First-principles data

SiO2 (silica) (I-42d) / DFT-r2SCAN / energy given off in reacting with ice 0.00 eV per molecule / mass that the first step takes up from ice 0.00 %
Cr3LaO6 (C2/m) / r²SCAN+U (remark: the crystal is unstable) / energy given off in reacting with ice 0.70 eV per molecule
V2MgO4 (I41/amd), species: ice, start: crystal / DFT-r2SCAN / energy given off in reacting with ice 0.13 eV per molecule / mass that the first step takes up from ice 18.9 %
CrAlO3 (R3c) / r²SCAN+U (remark: the crystal is unstable) / energy given off in reacting with ice 0.48 eV per molecule
andalusite (Al2SiO5) / DFT-r2SCAN / energy given off in reacting with ice 0.27 eV per molecule / mass that the first step takes up from ice 11.1 %
Ca3Cr2Si3O12 (Ia-3d) / DFT-r2SCAN / energy given off in reacting with ice 0.00 eV per molecule / mass that the first step takes up from ice 0.00 %
titanite-type CaSi2O5 (C2/c) / DFT-r2SCAN (remark: the crystal is unstable) / energy given off in reacting with ice 1.25 eV per molecule
BeSi2O5 (P2/c) / DFT-r2SCAN (remark: the crystal is unstable) / energy given off in reacting with ice 0.68 eV per molecule
La3Ga5O12 (Ia-3d) / DFT-r2SCAN / energy given off in reacting with ice 0.20 eV per molecule / mass that the first step takes up from ice 1.9 %